{"formula": "amorphous SiO2 with 4.1 Si-CH3 per nm²", "case": "surface C atom (bonded to 3 H; 1.0 Å below the adsorbate-free surface's top heavy atom) beside reacted OH (bonded to the surface, from which CH3 came loose), coverage 0.69 per nm²", "xc": "PBEsol ΔSCF on r2SCAN+rVV10 geometries", "remark": "its lab check passed, but had no case like this; one small patch, and a learned potential made the glass; other products may be lower; less sure, as electrons probably drifted into a level that the hole pulls down; about the mean of a spin-split line", "C 1s XPS peak position on a binding-energy scale zeroed at the adsorbate-free surface's vacuum level and calibrated with one measured line [eV]": 290.44}